a mean-field microkinetic model on r²SCAN+rVV10//rev-vdW-DF2 (worse than guessing on published processes) gives thermal ALD of NiAl on Al/Ni-terminated NiAl(110) from Ni(EtCp)2, then AlH3(N(CH3)3) (doses: 10 Pa for 2 s then 100 Pa for 10 s, with 5 s purges) (remark: this model missed its lab check; growth from the precursor alone may be false; the model has no sink for the precursor's carbon, so any that stays limits growth; the cycles deposit an excess of the co-reactant's metal, with solid Al4C3 favoured; the co-reactant alone keeps depositing its own metal) a net Ni atom uptake per ALD cycle at 300 °C of 0.0096 atoms/nm².

DFT-HSE06 gives Sc on Ce's site in ceria (CeO2) in Fm-3m (net spin 1 μB at charge 0 and 0 μB at charge -1) (remark: from an extrapolated curve; such barriers missed their lab check, and real ones can be far lower) a classical activation energy for electron capture at charge 0, from the CC diagram of 0.27 eV, a Marcus activation energy for electron capture by the defect in charge state 0 of 0.46 eV, a ΔE_b for hole capture, q = -1 (classical, from potential energy curves along the configuration coordinate) of 0.02 eV and a nonradiative hole capture barrier in the Marcus approximation, charge state -1 before capture of 0.05 eV.

PBEsol (partly with r²SCAN force constants) + T-matrix and Boltzmann transport predicts that chromium incorporated on the germanium sublattice (Cr_Ge) in zinc-blende GeSi (ordered model, charge -1, 3 unpaired electrons, no free-carrier scattering, 1e20 defects/cm³) (remark: the same calculation in r2SCAN missed its lab check on dopants that give free carriers; leaves out scattering by the defect's spin or reorientation; rough, as its electronic state depends on the k-points; the real, disordered material conducts heat much less well) has a suppression of the phonon thermal conductivity at 300 K of 78 % and an extra thermal resistivity at T = 300 K of 33 m K/kW.

ωB97X-D3(BJ) predicts that the first-order saddle point on the gas-phase protolysis pathway from PtF5I + HI to PtF4I2 + HF (triplet path, step 2 of 2) has a modulus of the imaginary frequency ω‡ of 87 cm⁻¹, a d(F–I) of the shorter extra bond linking the two reactants of 2.38 angstrom, a MBO(F–I) for the shorter additional inter-reactant bond of 0.38, a F–I bond length for the longer additional bond between the two reactants of 2.76 angstrom, a Mayer bond order of the longer additional F-I bond between the two reactants of 0.16 and an additional inter-reactant F–H bond distance of 1.53 angstrom.

r²SCAN+rVV10 predicts that the reaction Si-H + H2 → Si-H + H2 of one molecule with one Si-H bond in silicon-rich amorphous SiN:H containing 13 at.% hydrogen (modeled as Si52N56H16) (at one 1.49 Å bond picked as typical, with the attacked Si bonded to 1 H, 1 N and 2 Si, and the leaving H to 1 Si) (remark: this method missed its lab check on reaction energies; the glass is a bond-switching model; an exchange, so it measures only a rearrangement of the glass) has a ΔE_r (free gas + empty glass → reacted glass + free gaseous byproduct, < 0 if favorable) of 0.00 eV.

RPBE//r²SCAN+rVV10 gives a neutral Sb atom on Si's site in clean Si(001)-2×1 with a top layer of P (2.36 nm² cell) (remark: r2SCAN+rVV10 missed its lab check; a carrier lies partly on the slab's underside; a state is metallic, and so sensitive to the k-mesh; includes a rearrangement of the surface) a third-layer under-dimer-row segregation energy relative to the ninth layer, negative if favourable of 0.22 eV.

TASK gives an O monovacancy near the interface of ZnO(11-20) capped with amorphous Al2O3 (4.2 Å into the amorphous Al2O3 from interface 2, at a site bonded to 3 Al) (remark: one site in one model; shallow levels aren't counted; a lower structure may be missing) a thermodynamically stable charge state for all Fermi levels in the ZnO gap of 2 e.

DFT-r2SCAN gives the hydrogen-vacancy pair (H_i–V_O) in rutile germanium dioxide in P42/mnm (charge +1) (remark: the H fills the vacancy) a mean Bader charge on 2 Ge atoms at 1.9 Å from the defect centre of 2.46 e, a Bader partial charge q on one germanium atom lying 2.2 Å from the defect center of 2.50 e, a Bader partial charge q on one oxygen atom lying 2.4 Å from the defect center of -1.27 e, a mean Bader charge on 4 O atoms at 2.6 Å from the defect centre of -1.28 e, a mean Bader charge on 4 O atoms at 2.7 Å from the defect centre of -1.28 e and a mean Bader charge on 2 O atoms at 2.9 Å from the defect centre of -1.28 e.